DFT results

free-standing (-111) slab of monoclinic (P21/c) Hf$_{0.5}$Zr$_{0.5}$O$_2$ with 6 cation layers, Hf and Zr in alternate planes, with 2 H2O taken up on each face, doped with 1 La for Hf and 1 interstitial H per 44 Å² cell, dopants in the second cation layer at the face with the higher vacuum level before doping by r2SCAN on r2SCAN+rVV10 geometries (remark: not checked against measurements) → E$_{sol}$ vs. La$_2$O$_3$ (hexagonal, consumed), H$_2$O (consumed) and HfO$_2$ (monoclinic, released) 0.858 eV per La
freestanding (100)-oriented ZrO$_2$ thin film 6 cation layers thick, cut from the ferroelectric orthorhombic Pca2_1 phase, polar axis c, 1×2 cell, bare, doped with 1 La for Zr and 1 F for O per 51 Å² cell, dopants in the middle layers by one-shot HSE06 on r2SCAN+rVV10 orbitals and geometries (remark: not checked against measurements) → energy of solution of La from hexagonal La$_2$O$_3$ and HF, releasing monoclinic ZrO$_2$ and H$_2$O -0.287 eV per La
free-standing (001) slab of monoclinic (P21/c) HfO$_2$ with 6 cation layers, 2×1, no adsorbates, 1 La_Hf + 1 F_O / 53 Å², dopants in the outermost cation layer by LDA on r2SCAN+rVV10 geometries (remark: not checked against measurements) → energy of solution of La from hexagonal La$_2$O$_3$ and HF, releasing monoclinic HfO$_2$ and H$_2$O -3.003 eV per La, dopant-induced shift in the vacuum-level step ΔE$_{vac}$ (dopant side minus far side) -1.00 eV
self-supporting (101)-cut sheet of tetragonal anatase (I41/amd) TiO$_2$ made up of 6 layers of cations, 2×1, no adsorbates, 1 La_Ti + 1 F_O / 39 Å², dopants in the outermost cation layer by r2SCAN on r2SCAN+rVV10 geometries (remark: not checked against measurements) → solution energy (taking up hexagonal La2O3 and HF and giving off rutile TiO2 and H2O) -0.812 eV per La, dopant-induced shift in the vacuum-level step ΔE$_{vac}$ (dopant side minus far side) -2.03 eV